Relaxed structures from a DFT study of the reaction O-H* + Si2Cl6 → O-Si(SiCl3)Cl2* + HCl (first ligand exchange; SiCl3 = trichlorosilyl) on α-quartz SiO2(10-10) with 7.6 vicinal silanols per nm²

They can include metastable forms, forms that only their symmetry keeps from distorting, and reference structures, such as a clean host or a free molecule. Many lattices were held, and may come from another functional. Learned potentials proposed many of the starting structures, and made any amorphous part.

A slab (6 Cl, 20 H, 70 O and 32 Si atoms), relaxed in r2SCAN+rVV10 with the first 50 atoms held:
128
Lattice="11.1211 0 0 0.9374 11.7659 0 0 0 27.5" pbc="T T F"
O 2.27 1.44 6
O 9.13 3.794 6
O 4.869 6.147 6
O 11.729 8.5 6
O 7.468 10.853 6
H 9.507 0.821 6.15
H 1.326 1.627 6.058
H 5.245 3.174 6.15
H 8.186 3.98 6.058
H 0.985 5.527 6.15
H 3.925 6.333 6.058
H 7.845 7.88 6.15
H 10.785 8.686 6.058
H 3.584 10.234 6.15
H 6.524 11.04 6.058
O 10.154 1.363 6.607
O 5.893 3.716 6.607
O 1.633 6.069 6.607
O 8.493 8.422 6.607
O 4.232 10.776 6.607
Si 2.844 0.477 7.166
Si 9.704 2.83 7.166
Si 5.443 5.183 7.166
Si 1.182 7.536 7.166
Si 8.042 9.889 7.166
O 4.239 1.069 7.729
O 11.099 3.422 7.729
O 6.838 5.776 7.729
O 2.577 8.129 7.729
O 9.437 10.482 7.729
O 1.736 0.404 8.335
O 8.596 2.757 8.335
O 4.335 5.111 8.335
O 11.195 7.464 8.335
O 6.935 9.817 8.335
O 6.589 1.14 8.897
O 2.328 3.493 8.897
O 9.188 5.846 8.897
O 4.928 8.199 8.897
O 11.788 10.553 8.897
Si 5.005 1.33 9.123
Si 0.744 3.684 9.123
Si 7.604 6.037 9.123
Si 3.343 8.39 9.123
Si 10.203 10.743 9.123
Si 8.002 1.723 9.425
Si 3.741 4.076 9.425
Si 10.601 6.429 9.425
Si 6.34 8.782 9.425
Si 2.079 11.135 9.425
O 9.006 0.483 9.654
O 4.745 2.836 9.653
O 0.484 5.189 9.652
O 7.345 7.542 9.653
O 3.083 9.896 9.652
O 4.446 0.283 10.216
O 11.308 2.636 10.217
O 7.041 4.988 10.214
O 2.791 7.343 10.221
O 9.643 9.694 10.214
O 0.942 0.156 10.818
O 7.799 2.507 10.818
O 3.542 4.859 10.819
O 10.406 7.214 10.818
O 6.142 9.568 10.818
Si 0.6 1.624 11.402
Si 7.454 3.976 11.399
Si 3.206 6.329 11.405
Si 10.062 8.684 11.398
Si 5.791 11.035 11.401
O 1.92 2.197 12.146
O 8.775 4.556 12.134
O 4.533 6.895 12.143
O 11.384 9.264 12.134
O 7.106 11.61 12.152
O 10.458 1.502 12.398
O 6.194 3.851 12.4
O 1.947 6.208 12.407
O 8.799 8.557 12.394
O 4.519 10.91 12.386
O 4.27 2.296 13.389
O 11.132 4.636 13.358
O 6.88 7.004 13.401
O 2.605 9.355 13.404
O 9.469 11.712 13.377
Si 6.945 0.196 13.524
Si 2.683 2.548 13.525
Si 9.549 4.898 13.508
Si 5.291 7.257 13.523
Si 1.016 9.61 13.521
Si 9.984 0.615 13.671
Si 5.722 2.966 13.676
Si 1.457 5.313 13.669
Si 8.338 7.67 13.67
Si 4.062 10.026 13.667
O 6.759 1.75 13.901
O 2.496 4.102 13.904
O 9.375 6.454 13.888
O 5.105 8.815 13.878
O 11.959 11.166 13.894
O 2.133 1.589 14.732
O 8.995 3.947 14.718
O 4.733 6.31 14.734
O 11.559 8.656 14.716
O 7.348 11.001 14.734
H 2.846 0.037 15.018
O 10.114 1.505 15.012
H 1.199 1.647 14.995
H 9.685 2.388 15.013
O 5.851 3.86 15.014
H 8.062 4.015 14.982
H 5.417 4.741 15.019
O 1.543 6.202 15.013
H 3.813 6.411 15.028
H 1.108 7.081 15.001
O 8.493 8.571 15.004
H 10.621 8.725 14.965
H 8.06 9.454 15.004
O 4.222 10.924 15.002
H 6.416 11.046 15.005
Cl 2.807 8.571 17.004
Cl 6.122 8.837 17.193
Si 4.362 9.288 18.106
Cl 4.185 11.297 18.348
Cl 4.427 6.234 19.914
Si 4.325 8.246 20.187
Cl 2.601 8.717 21.155
Cl 5.918 8.867 21.285

A slab (6 Cl, 20 H, 70 O and 32 Si atoms), relaxed in r2SCAN+rVV10 with the first 50 atoms held:
128
Lattice="11.1211 0 0 0.9374 11.7659 0 0 0 27.5" pbc="T T F"
O 2.27 1.44 6
O 9.13 3.794 6
O 4.869 6.147 6
O 11.729 8.5 6
O 7.468 10.853 6
H 1.326 1.627 6.058
H 8.186 3.98 6.058
H 3.925 6.333 6.058
H 10.785 8.686 6.058
H 6.524 11.04 6.058
H 9.506 0.821 6.15
H 5.246 3.174 6.15
H 0.985 5.527 6.15
H 7.845 7.88 6.15
H 3.584 10.234 6.15
O 10.154 1.363 6.607
O 5.894 3.716 6.607
O 1.632 6.069 6.607
O 8.493 8.422 6.607
O 4.232 10.776 6.607
Si 2.844 0.477 7.166
Si 9.704 2.83 7.166
Si 5.443 5.183 7.166
Si 1.182 7.536 7.166
Si 8.042 9.89 7.166
O 4.239 1.069 7.729
O 11.099 3.422 7.729
O 6.838 5.776 7.729
O 2.577 8.129 7.729
O 9.437 10.482 7.729
O 1.736 0.404 8.334
O 8.596 2.757 8.334
O 4.335 5.11 8.334
O 11.196 7.464 8.334
O 6.935 9.817 8.334
O 6.589 1.14 8.897
O 2.328 3.493 8.897
O 9.188 5.846 8.897
O 4.928 8.199 8.897
O 11.788 10.552 8.897
Si 5.005 1.33 9.123
Si 0.744 3.684 9.123
Si 7.604 6.037 9.123
Si 3.343 8.39 9.123
Si 10.203 10.743 9.123
Si 8.002 1.723 9.425
Si 3.741 4.076 9.425
Si 10.601 6.429 9.425
Si 6.34 8.782 9.425
Si 2.079 11.135 9.425
O 9.005 0.482 9.655
O 4.745 2.836 9.653
O 0.484 5.189 9.653
O 7.344 7.542 9.654
O 3.083 9.895 9.652
O 4.448 0.284 10.221
O 11.301 2.633 10.211
O 7.043 4.987 10.215
O 2.796 7.343 10.225
O 9.639 9.692 10.211
O 0.945 0.156 10.818
O 7.8 2.505 10.819
O 3.547 4.861 10.819
O 10.405 7.213 10.818
O 6.139 9.566 10.819
Si 0.619 1.631 11.394
Si 7.469 3.978 11.398
Si 3.216 6.331 11.408
Si 10.06 8.684 11.394
Si 5.799 11.035 11.404
O 1.957 2.221 12.094
O 8.801 4.555 12.115
O 4.546 6.894 12.146
O 11.381 9.268 12.126
O 7.123 11.607 12.141
O 10.503 1.517 12.422
O 6.224 3.863 12.417
O 1.959 6.213 12.412
O 8.8 8.557 12.394
O 4.541 10.912 12.41
O 11.15 4.625 13.348
O 9.495 11.714 13.341
O 4.293 2.296 13.361
O 6.891 7.007 13.41
O 2.608 9.333 13.363
Si 6.973 0.192 13.506
Si 2.707 2.554 13.485
Si 9.568 4.891 13.495
Si 5.301 7.252 13.53
Si 1.024 9.6 13.51
Si 10.007 0.609 13.671
Si 5.742 2.96 13.676
Si 1.471 5.309 13.667
Si 8.353 7.664 13.671
Si 4.054 10.01 13.668
O 6.775 1.741 13.899
O 2.516 4.1 13.892
O 9.39 6.446 13.876
O 5.099 8.805 13.9
O 11.974 11.154 13.896
O 2.143 1.576 14.666
O 9.007 3.939 14.701
O 4.753 6.291 14.734
O 11.572 8.643 14.705
O 7.395 10.99 14.72
H 2.8 0.038 14.966
O 10.104 1.484 15.025
H 1.229 1.665 14.98
H 9.682 2.37 15.017
O 5.855 3.838 15.027
H 8.078 4.017 14.974
H 5.424 4.719 15.03
O 1.54 6.189 15.017
H 1.109 7.071 14.998
O 8.526 8.56 15.007
H 10.636 8.715 14.961
H 8.098 9.445 15.005
O 4.14 10.906 15.012
H 3.845 6.409 15.054
H 6.487 11.076 15.051
Cl 2.952 8.418 16.931
Cl 6.21 9.037 17.208
Cl 4.391 1.043 17.317
Cl 1.133 0.291 17.503
Si 4.382 9.358 18.038
Si 3.924 11.659 18.245
Cl 4.37 8.526 19.894
Cl 3.002 0.382 20.219

A slab (5 Cl, 19 H, 70 O and 32 Si atoms), relaxed in r2SCAN+rVV10 with the first 50 atoms held:
126
Lattice="11.1211 0 0 0.9374 11.7659 0 0 0 27.5" pbc="T T F"
O 2.27 1.44 6
O 9.13 3.794 6
O 4.869 6.147 6
O 11.729 8.5 6
O 7.468 10.853 6
H 9.507 0.821 6.15
H 1.326 1.627 6.058
H 5.245 3.174 6.15
H 8.186 3.98 6.058
H 0.985 5.527 6.15
H 3.925 6.333 6.058
H 7.845 7.88 6.15
H 10.785 8.686 6.058
H 3.584 10.234 6.15
H 6.524 11.04 6.058
O 10.154 1.363 6.607
O 5.893 3.716 6.607
O 1.633 6.069 6.607
O 8.493 8.422 6.607
O 4.232 10.776 6.607
Si 2.844 0.477 7.166
Si 9.704 2.83 7.166
Si 5.443 5.183 7.166
Si 1.182 7.536 7.166
Si 8.042 9.889 7.166
O 4.239 1.069 7.729
O 11.099 3.422 7.729
O 6.838 5.776 7.729
O 2.577 8.129 7.729
O 9.437 10.482 7.729
O 1.736 0.404 8.335
O 8.596 2.757 8.335
O 4.335 5.111 8.335
O 11.195 7.464 8.335
O 6.935 9.817 8.335
O 6.589 1.14 8.897
O 2.328 3.493 8.897
O 9.188 5.846 8.897
O 4.928 8.199 8.897
O 11.788 10.553 8.897
Si 5.005 1.33 9.123
Si 0.744 3.684 9.123
Si 7.604 6.037 9.123
Si 3.343 8.39 9.123
Si 10.203 10.743 9.123
Si 8.002 1.723 9.425
Si 3.741 4.076 9.425
Si 10.601 6.429 9.425
Si 6.34 8.782 9.425
Si 2.079 11.135 9.425
O 9.007 0.482 9.653
O 4.747 2.837 9.65
O 0.483 5.189 9.653
O 7.343 7.542 9.655
O 3.084 9.896 9.652
O 4.451 0.288 10.234
O 11.321 2.63 10.216
O 7.056 4.988 10.222
O 2.799 7.344 10.219
O 9.62 9.688 10.196
O 0.954 0.152 10.821
O 7.806 2.502 10.821
O 3.54 4.862 10.817
O 10.392 7.212 10.816
O 6.117 9.565 10.82
Si 0.677 1.64 11.397
Si 7.491 3.978 11.401
Si 3.208 6.332 11.403
Si 10.031 8.681 11.382
Si 5.82 11.04 11.414
O 2.039 2.211 12.058
O 8.836 4.54 12.108
O 11.341 9.273 12.117
O 7.175 11.593 12.104
O 4.54 6.874 12.155
O 6.253 3.865 12.429
O 1.929 6.249 12.384
O 8.765 8.55 12.374
O 10.593 1.559 12.463
O 4.611 10.942 12.491
O 2.605 9.316 13.234
O 9.553 11.732 13.212
Si 7.04 0.198 13.45
O 4.333 2.291 13.389
O 11.179 4.625 13.383
O 6.891 6.995 13.428
Si 2.744 2.571 13.474
Si 9.591 4.886 13.495
Si 5.297 7.218 13.54
Si 1.03 9.593 13.47
Si 1.505 5.322 13.646
Si 4.03 9.968 13.639
Si 10.043 0.609 13.652
Si 5.781 2.951 13.685
Si 8.356 7.655 13.663
O 2.596 4.149 13.789
O 6.824 1.732 13.885
O 9.405 6.446 13.851
O 5.071 8.772 13.913
O 11.99 11.139 13.886
O 2.123 1.691 14.679
O 9.015 3.946 14.702
O 4.762 6.253 14.743
O 11.641 8.628 14.688
O 7.466 10.992 14.669
H 1.196 1.781 14.938
O 10.038 1.447 15.03
H 9.638 2.342 15.007
O 5.93 3.823 15.039
H 8.079 4.022 14.954
O 1.631 6.185 15.006
H 3.831 6.311 15.017
H 1.212 7.073 15.007
O 8.558 8.553 14.993
H 10.708 8.682 14.962
H 8.132 9.438 14.995
O 3.873 10.791 15.014
H 5.486 4.699 15.053
H 6.986 11.423 15.392
Si 3.985 11.176 16.564
Cl 4.556 0.79 16.807
Cl 1.303 0.137 17.297
Cl 6.364 8.606 17.307
Cl 3.131 7.851 17.39
Si 4.515 9.289 17.817
Cl 4.468 9.703 19.806

A slab (5 Cl, 19 H, 70 O and 32 Si atoms), relaxed in r2SCAN+rVV10 with the first 50 atoms held:
126
Lattice="11.1211 0 0 0.9374 11.7659 0 0 0 27.5" pbc="T T F"
O 2.27 1.44 6
O 9.13 3.794 6
O 4.869 6.147 6
O 11.729 8.5 6
O 7.468 10.853 6
H 9.507 0.821 6.15
H 1.326 1.627 6.058
H 5.245 3.174 6.15
H 8.186 3.98 6.058
H 0.985 5.527 6.15
H 3.925 6.333 6.058
H 7.845 7.88 6.15
H 10.785 8.686 6.058
H 3.584 10.234 6.15
H 6.524 11.04 6.058
O 10.154 1.363 6.607
O 5.893 3.716 6.607
O 1.633 6.069 6.607
O 8.493 8.422 6.607
O 4.232 10.776 6.607
Si 2.844 0.477 7.166
Si 9.704 2.83 7.166
Si 5.443 5.183 7.166
Si 1.182 7.536 7.166
Si 8.042 9.889 7.166
O 4.239 1.069 7.729
O 11.099 3.422 7.729
O 6.838 5.776 7.729
O 2.577 8.129 7.729
O 9.437 10.482 7.729
O 1.736 0.404 8.335
O 8.596 2.757 8.335
O 4.335 5.111 8.335
O 11.195 7.464 8.335
O 6.935 9.817 8.335
O 6.589 1.14 8.897
O 2.328 3.493 8.897
O 9.188 5.846 8.897
O 4.928 8.199 8.897
O 11.788 10.553 8.897
Si 5.005 1.33 9.123
Si 0.744 3.684 9.123
Si 7.604 6.037 9.123
Si 3.343 8.39 9.123
Si 10.203 10.743 9.123
Si 8.002 1.723 9.425
Si 3.741 4.076 9.425
Si 10.601 6.429 9.425
Si 6.34 8.782 9.425
Si 2.079 11.135 9.425
O 9.007 0.483 9.653
O 4.747 2.837 9.65
O 0.483 5.188 9.655
O 7.343 7.542 9.656
O 3.084 9.896 9.653
O 4.448 0.287 10.229
O 11.322 2.629 10.215
O 7.062 4.989 10.225
O 2.793 7.343 10.217
O 9.622 9.689 10.199
O 0.957 0.152 10.822
O 7.81 2.503 10.821
O 3.539 4.862 10.816
O 10.388 7.211 10.817
O 6.115 9.564 10.821
Si 0.693 1.643 11.394
Si 7.496 3.978 11.404
Si 3.205 6.332 11.4
Si 10.046 8.685 11.385
Si 5.823 11.043 11.409
O 2.063 2.216 12.038
O 8.839 4.535 12.121
O 4.534 6.88 12.149
O 11.376 9.275 12.089
O 7.185 11.595 12.085
O 6.251 3.865 12.424
O 1.93 6.241 12.388
O 8.802 8.565 12.406
O 10.626 1.572 12.478
O 4.62 10.956 12.491
O 2.626 9.323 13.247
O 9.572 11.744 13.163
Si 7.062 0.202 13.422
O 4.34 2.28 13.39
O 11.183 4.633 13.404
O 6.895 6.987 13.386
Si 2.751 2.561 13.466
Si 9.593 4.885 13.508
Si 5.306 7.223 13.524
Si 1.046 9.59 13.456
Si 10.054 0.607 13.644
Si 4.053 9.977 13.643
Si 5.788 2.946 13.679
Si 1.516 5.317 13.655
Si 8.351 7.652 13.67
O 2.598 4.135 13.798
O 6.84 1.733 13.869
O 9.398 6.443 13.87
O 5.099 8.781 13.892
O 11.989 11.13 13.885
O 7.499 10.997 14.646
O 2.102 1.667 14.65
O 9.022 3.938 14.714
O 4.773 6.267 14.738
O 11.647 8.602 14.653
H 1.196 1.845 14.939
H 10.725 8.672 14.949
O 10.018 1.428 15.031
H 9.627 2.327 15.011
O 5.934 3.819 15.034
H 8.086 4.012 14.966
H 5.498 4.699 15.042
O 1.671 6.182 15.013
H 3.833 6.3 14.984
H 1.241 7.065 15.015
O 8.488 8.53 15.019
H 8.091 9.428 14.997
O 3.897 10.806 15.02
H 7.098 11.458 15.399
Si 4.247 11.145 16.545
Cl 4.704 0.892 16.661
Cl 5.098 9.486 17.381
Cl 11.941 10.621 17.39
Cl 1.017 1.97 17.725
Si 1.49 -0.001 17.878
Cl 2.961 11.394 19.806

A slab (5 Cl, 19 H, 70 O and 32 Si atoms), relaxed in r2SCAN+rVV10 with the first 50 atoms held:
126
Lattice="11.1211 0 0 0.9374 11.7659 0 0 0 27.5" pbc="T T F"
O 2.27 1.44 6
O 9.13 3.794 6
O 4.869 6.147 6
O 11.729 8.5 6
O 7.468 10.853 6
H 9.507 0.821 6.15
H 1.326 1.627 6.058
H 5.245 3.174 6.15
H 8.186 3.98 6.058
H 0.985 5.527 6.15
H 3.925 6.333 6.058
H 7.845 7.88 6.15
H 10.785 8.686 6.058
H 3.584 10.234 6.15
H 6.524 11.04 6.058
O 10.154 1.363 6.607
O 5.893 3.716 6.607
O 1.633 6.069 6.607
O 8.493 8.422 6.607
O 4.232 10.776 6.607
Si 2.844 0.477 7.166
Si 9.704 2.83 7.166
Si 5.443 5.183 7.166
Si 1.182 7.536 7.166
Si 8.042 9.889 7.166
O 4.239 1.069 7.729
O 11.099 3.422 7.729
O 6.838 5.776 7.729
O 2.577 8.129 7.729
O 9.437 10.482 7.729
O 1.736 0.404 8.335
O 8.596 2.757 8.335
O 4.335 5.111 8.335
O 11.195 7.464 8.335
O 6.935 9.817 8.335
O 6.589 1.14 8.897
O 2.328 3.493 8.897
O 9.188 5.846 8.897
O 4.928 8.199 8.897
O 11.788 10.553 8.897
Si 5.005 1.33 9.123
Si 0.744 3.684 9.123
Si 7.604 6.037 9.123
Si 3.343 8.39 9.123
Si 10.203 10.743 9.123
Si 8.002 1.723 9.425
Si 3.741 4.076 9.425
Si 10.601 6.429 9.425
Si 6.34 8.782 9.425
Si 2.079 11.135 9.425
O 9.006 0.482 9.653
O 4.747 2.837 9.651
O 0.483 5.188 9.654
O 7.344 7.543 9.655
O 3.084 9.896 9.653
O 4.441 0.285 10.223
O 11.323 2.629 10.214
O 7.055 4.99 10.224
O 2.787 7.344 10.216
O 9.638 9.691 10.21
O 0.956 0.153 10.822
O 7.809 2.505 10.82
O 3.538 4.863 10.816
O 10.392 7.209 10.818
O 6.116 9.563 10.82
Si 0.688 1.643 11.394
Si 7.472 3.975 11.405
Si 3.194 6.33 11.4
Si 10.057 8.682 11.394
Si 5.817 11.042 11.402
O 2.057 2.216 12.046
O 8.8 4.538 12.145
O 11.391 9.252 12.113
O 7.18 11.602 12.071
O 4.516 6.887 12.153
O 6.206 3.845 12.4
O 1.918 6.228 12.385
O 8.805 8.563 12.406
O 10.609 1.578 12.466
O 4.614 10.953 12.482
O 9.552 11.754 13.179
O 2.633 9.348 13.32
Si 7.038 0.208 13.417
O 11.158 4.636 13.405
O 6.886 6.979 13.366
O 4.314 2.28 13.457
Si 2.719 2.554 13.49
Si 9.568 4.888 13.523
Si 5.3 7.227 13.522
Si 1.045 9.601 13.482
Si 10.038 0.622 13.639
Si 5.771 2.952 13.684
Si 1.492 5.317 13.658
Si 8.336 7.653 13.666
Si 4.078 9.997 13.666
O 2.564 4.127 13.822
O 6.826 1.74 13.866
O 9.384 6.448 13.883
O 5.109 8.784 13.895
O 11.973 11.147 13.873
O 2.046 1.642 14.646
O 7.428 10.999 14.617
O 9.002 3.945 14.733
O 4.768 6.271 14.737
O 11.64 8.633 14.694
H 1.13 1.79 14.92
O 10.018 1.451 15.024
H 9.617 2.347 15.006
O 5.964 3.845 15.02
H 8.06 4.01 14.973
H 5.512 4.717 15.04
O 1.646 6.193 15.009
H 3.829 6.309 14.987
H 1.219 7.076 15.016
O 8.444 8.541 15.01
H 10.714 8.698 14.977
H 8.039 9.434 14.965
O 4.029 10.869 15.025
H 7.188 11.451 15.441
Si 3.794 11.02 16.604
Cl 1.824 11.197 17.06
Cl 5.972 0.966 17.258
Cl 3.3 2.905 17.284
Cl 4.547 9.342 17.502
Si 3.951 1.027 17.675
Cl 3.724 0.673 19.665

A slab (5 Cl, 19 H, 70 O and 32 Si atoms), relaxed in r2SCAN+rVV10 with the first 50 atoms held:
126
Lattice="11.1211 0 0 0.9374 11.7659 0 0 0 27.5" pbc="T T F"
O 2.27 1.44 6
O 9.13 3.794 6
O 4.869 6.147 6
O 11.729 8.5 6
O 7.468 10.853 6
H 1.326 1.627 6.058
H 8.186 3.98 6.058
H 3.925 6.333 6.058
H 10.785 8.686 6.058
H 6.524 11.04 6.058
H 9.506 0.821 6.15
H 5.246 3.174 6.15
H 0.985 5.527 6.15
H 7.845 7.88 6.15
H 3.584 10.234 6.15
O 10.154 1.363 6.607
O 5.894 3.716 6.607
O 1.632 6.069 6.607
O 8.493 8.422 6.607
O 4.232 10.776 6.607
Si 2.844 0.477 7.166
Si 9.704 2.83 7.166
Si 5.443 5.183 7.166
Si 1.182 7.536 7.166
Si 8.042 9.89 7.166
O 4.239 1.069 7.729
O 11.099 3.422 7.729
O 6.838 5.776 7.729
O 2.577 8.129 7.729
O 9.437 10.482 7.729
O 1.736 0.404 8.334
O 8.596 2.757 8.334
O 4.335 5.11 8.334
O 11.196 7.464 8.334
O 6.935 9.817 8.334
O 6.589 1.14 8.897
O 2.328 3.493 8.897
O 9.188 5.846 8.897
O 4.928 8.199 8.897
O 11.788 10.552 8.897
Si 5.005 1.33 9.123
Si 0.744 3.684 9.123
Si 7.604 6.037 9.123
Si 3.343 8.39 9.123
Si 10.203 10.743 9.123
Si 8.002 1.723 9.425
Si 3.741 4.076 9.425
Si 10.601 6.429 9.425
Si 6.34 8.782 9.425
Si 2.079 11.135 9.425
O 9.006 0.482 9.654
O 4.746 2.837 9.65
O 0.483 5.189 9.654
O 7.343 7.542 9.656
O 3.084 9.896 9.653
O 4.453 0.288 10.235
O 11.32 2.63 10.216
O 7.054 4.988 10.223
O 2.799 7.344 10.22
O 9.621 9.689 10.197
O 0.954 0.152 10.821
O 7.806 2.503 10.82
O 3.539 4.861 10.817
O 10.393 7.212 10.816
O 6.118 9.565 10.82
Si 0.675 1.64 11.397
Si 7.491 3.979 11.402
Si 3.212 6.332 11.403
Si 10.036 8.682 11.383
Si 5.825 11.041 11.414
O 2.035 2.211 12.061
O 8.835 4.543 12.108
O 4.548 6.873 12.147
O 11.351 9.273 12.111
O 7.183 11.591 12.101
O 6.253 3.865 12.431
O 1.938 6.25 12.391
O 8.774 8.553 12.381
O 10.588 1.557 12.46
O 4.619 10.945 12.493
O 2.614 9.316 13.229
O 9.555 11.728 13.224
O 4.332 2.288 13.386
O 11.182 4.625 13.375
O 6.898 6.989 13.42
Si 7.04 0.196 13.452
Si 2.743 2.567 13.477
Si 9.595 4.886 13.493
Si 5.305 7.215 13.532
Si 1.039 9.594 13.465
Si 1.507 5.319 13.648
Si 4.039 9.966 13.637
Si 10.047 0.607 13.654
Si 5.78 2.949 13.684
Si 8.36 7.654 13.665
O 2.595 4.143 13.796
O 6.824 1.731 13.885
O 9.41 6.446 13.855
O 5.081 8.769 13.905
O 11.997 11.139 13.883
O 2.125 1.682 14.679
O 9.021 3.943 14.7
O 4.768 6.251 14.736
O 11.65 8.629 14.684
O 7.454 10.993 14.668
H 1.199 1.772 14.941
O 10.05 1.446 15.032
H 9.649 2.341 15.008
O 5.924 3.819 15.04
H 8.087 4.02 14.956
O 1.624 6.181 15.01
H 3.84 6.318 15.018
H 1.211 7.071 15.005
O 8.547 8.55 14.997
H 10.721 8.69 14.965
H 8.119 9.433 14.997
O 3.882 10.781 15.016
H 5.483 4.696 15.05
H 6.981 11.427 15.393
Si 3.978 11.162 16.568
Cl 4.537 0.784 16.828
Cl 1.281 0.101 17.287
Cl 6.359 8.594 17.307
Cl 3.126 7.839 17.385
Si 4.51 9.276 17.817
Cl 4.464 9.684 19.807

A slab (5 Cl, 19 H, 70 O and 32 Si atoms), relaxed in r2SCAN+rVV10 with the first 50 atoms held:
126
Lattice="11.1211 0 0 0.9374 11.7659 0 0 0 27.5" pbc="T T F"
O 2.27 1.44 6
O 9.13 3.794 6
O 4.869 6.147 6
O 11.729 8.5 6
O 7.468 10.853 6
H 9.507 0.821 6.15
H 1.326 1.627 6.058
H 5.245 3.174 6.15
H 8.186 3.98 6.058
H 0.985 5.527 6.15
H 3.925 6.333 6.058
H 7.845 7.88 6.15
H 10.785 8.686 6.058
H 3.584 10.234 6.15
H 6.524 11.04 6.058
O 10.154 1.363 6.607
O 5.893 3.716 6.607
O 1.633 6.069 6.607
O 8.493 8.422 6.607
O 4.232 10.776 6.607
Si 2.844 0.477 7.166
Si 9.704 2.83 7.166
Si 5.443 5.183 7.166
Si 1.182 7.536 7.166
Si 8.042 9.889 7.166
O 4.239 1.069 7.729
O 11.099 3.422 7.729
O 6.838 5.776 7.729
O 2.577 8.129 7.729
O 9.437 10.482 7.729
O 1.736 0.404 8.335
O 8.596 2.757 8.335
O 4.335 5.111 8.335
O 11.195 7.464 8.335
O 6.935 9.817 8.335
O 6.589 1.14 8.897
O 2.328 3.493 8.897
O 9.188 5.846 8.897
O 4.928 8.199 8.897
O 11.788 10.553 8.897
Si 5.005 1.33 9.123
Si 0.744 3.684 9.123
Si 7.604 6.037 9.123
Si 3.343 8.39 9.123
Si 10.203 10.743 9.123
Si 8.002 1.723 9.425
Si 3.741 4.076 9.425
Si 10.601 6.429 9.425
Si 6.34 8.782 9.425
Si 2.079 11.135 9.425
O 4.748 2.836 9.649
O 9.006 0.482 9.652
O 0.485 5.19 9.651
O 7.342 7.542 9.657
O 3.084 9.896 9.655
O 4.444 0.286 10.232
O 11.323 2.633 10.223
O 7.073 4.986 10.222
O 2.801 7.344 10.223
O 9.618 9.686 10.193
O 0.942 0.151 10.822
O 7.816 2.505 10.822
O 3.555 4.863 10.817
O 10.389 7.209 10.816
O 6.099 9.559 10.821
Si 0.71 1.65 11.4
Si 7.549 3.993 11.397
Si 3.227 6.333 11.402
Si 10.042 8.683 11.378
Si 5.826 11.041 11.407
O 2.115 2.203 11.983
O 8.915 4.544 12.073
O 4.564 6.886 12.138
O 11.374 9.267 12.082
O 7.2 11.577 12.061
O 1.97 6.233 12.406
O 8.798 8.563 12.399
O 10.686 1.6 12.533
O 6.342 3.932 12.46
O 4.64 10.949 12.519
O 9.621 11.711 13.036
O 2.632 9.298 13.205
O 4.424 2.292 13.252
Si 7.127 0.196 13.36
Si 2.829 2.539 13.403
O 11.223 4.634 13.399
O 6.916 6.981 13.399
Si 1.053 9.578 13.44
Si 9.635 4.881 13.485
Si 5.326 7.196 13.527
Si 10.061 0.594 13.637
Si 5.851 2.94 13.642
Si 4.055 9.935 13.628
Si 1.563 5.284 13.66
Si 8.375 7.644 13.667
O 6.912 1.731 13.801
O 2.639 4.095 13.783
O 9.424 6.437 13.854
O 5.097 8.751 13.924
O 0.893 11.12 13.875
O 2.173 1.694 14.606
O 7.565 11.019 14.613
H 2.342 0.745 14.673
O 9.044 3.931 14.675
O 4.79 6.219 14.72
O 11.683 8.596 14.652
H 8.113 4.022 14.934
O 9.8 1.317 15.043
H 9.569 2.265 15.02
O 5.93 3.751 15.042
O 1.735 6.146 15.022
H 3.851 6.262 14.975
H 1.313 7.03 15.022
O 8.523 8.529 15.012
H 10.764 8.662 14.96
H 8.146 9.435 14.97
O 3.857 10.781 15.019
H 5.497 4.631 15.051
H 7.383 11.51 15.426
Si 3.578 10.499 16.604
Cl 3.264 8.512 16.918
Cl 5.235 1.137 17.011
Cl 1.958 11.558 17.179
Cl 6.889 9.75 17.711
Si 5.437 11.173 17.833
Cl 4.952 11.502 19.773
